At the HSE06@PBE level, the (110) face of zinc-blende aluminum nitride (6.2 Å thick) shows a calculated Eg of 3.79 eV. As measured, bulk AlN (zinc blende, F-43m) has a band gap of 5.34 eV (indirect).
At the DFT-PBE level, Au2Ag3Pd3In2 (Pm) shows a calculated Eg of 0.00 eV.